Computed values

Compound & Case & Functional & Remark & Optical permittivity normal to (001) \\
\hline
bulk tetragonal PbTiO3 (space group P4mm) & at -1% biaxial strain in its (001) plane & PBEsol on r²SCAN+rVV10 geometries & not checked against measurements & 6.59 \\
bulk tetragonal KNbO3 (space group P4mm) & no applied stress & PBEsol on r²SCAN+rVV10 geometries & not checked against measurements & 5.02 \\
bulk tetragonal BaTiO3 (space group P4mm) & at -3% biaxial strain in its (001) plane & PBEsol on r²SCAN+rVV10 geometries & not checked against measurements & 5.11 \\